Formula & Symmetry & Method & Remark & Result \\
\hline
C10H12Br4CuN2 & C2/c & DFT-HSE06 & - & calculated minimum direct energy gap 2.24 eV \\
NaBa2IO6 & Fm-3m & DFT-HSE06 & - & calculated minimum direct energy gap 4.39 eV; bandgap calculated with spin–orbit coupling (SOC) 4.39 eV; calculated minimum vertical band gap in the presence of SOC 4.39 eV \\
Ag2 H1 K3 O14 P4 & P-1 & DFT-HSE06 & - & calculated minimum direct energy gap 2.48 eV \\
Mg2 O8 V3 & C2/m & DFT-HSE06 & - & calculated minimum direct energy gap 2.47 eV \\
Li2Tl3InBr6 & C2/m & DFT-HSE06 & - & calculated minimum direct energy gap 2.44 eV; bandgap calculated with spin–orbit coupling (SOC) 2.16 eV; calculated minimum vertical band gap in the presence of SOC 2.31 eV \\
Ca2 Ir1 O6 Sr2 & C2 & DFT-HSE06 & - & calculated minimum direct energy gap 1.28 eV \\
Bi1 Ni1 O6 Pt1 & P42nm & DFT-HSE06 & - & calculated minimum direct energy gap 0.98 eV \\
Ba2 Mn1 O6 Ru1 & I4/mmm & DFT-HSE06 & - & calculated minimum direct energy gap 1.50 eV \\
FrCmTe4 & P4/nbm & DFT-HSE06 & - & calculated minimum direct energy gap 0.99 eV; bandgap calculated with spin–orbit coupling (SOC) 0.74 eV \\
Al2 O7 Sb2 Sr1 & R32 & GW (G₀W₀@r²SCAN) & - & calculated minimum direct energy gap 5.88 eV; Z factor at the valence band edge 0.80; CBM quasiparticle weight Z 0.83; bandgap calculated with spin–orbit coupling (SOC) 5.63 eV; calculated minimum vertical band gap in the presence of SOC 5.86 eV \\
As2 Hf1 O8 Sr1 & P-3 & DFT-r2SCAN & - & calculated minimum direct energy gap 4.76 eV; bandgap calculated with spin–orbit coupling (SOC) 4.63 eV \\
As1 S3 Sc1 & Pnma & DFT-HSE06 & - & calculated minimum direct energy gap 1.63 eV; bandgap calculated with spin–orbit coupling (SOC) 1.58 eV \\
RbPmMgBr6 & P-31c & DFT-HSE06 & 4f levels left out & calculated minimum direct energy gap 5.39 eV \\
Se2 Sn1 Sr1 & R-3m & DFT-HSE06 & - & calculated minimum direct energy gap 1.59 eV; bandgap calculated with spin–orbit coupling (SOC) 1.53 eV; calculated minimum vertical band gap in the presence of SOC 1.53 eV \\
Sr4SbTe2Br & I4/mmm & DFT-HSE06 & - & calculated minimum direct energy gap 1.72 eV; bandgap calculated with spin–orbit coupling (SOC) 1.56 eV; calculated minimum vertical band gap in the presence of SOC 1.58 eV \\
Ag1 Br5 Cs2 Hg1 & Cmc21 & r²SCAN+rVV10 & - & calculated minimum direct energy gap 1.87 eV; bandgap calculated with spin–orbit coupling (SOC) 1.85 eV \\